amorphous In-Zn oxide (In:Zn = 1:2), O atom (neighbours Zn at 1.83 Å (which has 4 O), Zn at 1.89 Å (4 O), Zn at 1.95 Å (4 O), Zn at 2.13 Å (5 O)), defect-free, quenched sample 6, 1 eV broadening, energy scale calibrated to ZnO's measured peak / r²SCAN with a full core hole (remark: such values missed their lab check; a learned potential made the glass) / onset of the O K-edge absorption (where the cross-section reaches 0.25 Mb) 532.16 eV / centroid of the O K-edge absorption (over 528 to 548 eV) 538.85 eV / peak energy of the O K-edge absorption (1st of 4 peaks) 534.9 eV / peak energy of the O K-edge absorption (2nd of 4 peaks) 537.0 eV / peak energy of the O K-edge absorption (3rd of 4 peaks) 542.6 eV / peak energy of the O K-edge absorption (4th of 4 peaks) 545.4 eV
amorphous gallium zinc oxide with an atomic Ga:Zn ratio of 2:1, O atom (neighbours Ga at 1.97 Å (which has 4 O), Zn at 1.97 Å (4 O), Zn at 2.10 Å (4 O), Zn at 2.11 Å (4 O); 3.89 Å from the defect) at an O vacancy (charge 0; the missing O was bonded to 3 Ga; nearest metals Ga at 1.6 Å, Ga at 1.7 Å, Zn at 3.4 Å, Zn at 3.4 Å and Ga at 3.5 Å), convolved with a 1 eV broadening function, energies calibrated on the observed peak of ZnO / r²SCAN with a full core hole (remark: such values missed their lab check; a learned potential made the glass; includes a lasting rearrangement of the glass) / onset of the O K-edge absorption (where the cross-section reaches 0.25 Mb) 532.49 eV / centroid of the O K-edge absorption (over 528 to 548 eV) 538.42 eV / peak energy of the O K-edge absorption (1st of 2 peaks) 534.1 eV / peak energy of the O K-edge absorption (2nd of 2 peaks) 545.5 eV